When rhombohedral Ga$_{3}$Al$_{4}$N$_{7}$ in #166 is calculated with PBEsol, the Hill shear modulus is 185.3 GPa, the Hill-averaged Young's modulus is 446.0 GPa, the C$_{11}$ is 554.8 GPa and the C$_{12}$ is 122.0 GPa.

When tetragonal ordered W$_{0.5}$Mo$_{0.5}$Pd$_{2}$ in #123 is calculated with PET-OMat-S (machine-learned potential), the Hill shear modulus is 82.74 GPa, the Hill-averaged Young's modulus is 217.2 GPa, the C$_{11}$ is 358.9 GPa, the C$_{12}$ is 78.01 GPa, the C$_{13}$ is 148.8 GPa and the C$_{33}$ is 270.8 GPa.